amorphous InGaZnO4 of low density (5.53 g/cm³), O atom (bonded to 3 In and 1 Zn at 2.15 to 2.19 Å), defect-free, quenched sample 8
functional: LAK on r²SCAN geometries
remark: such values missed their lab check; a learned potential made the glass
quadrupole coupling C_Q of ¹⁷O: 4.32 MHz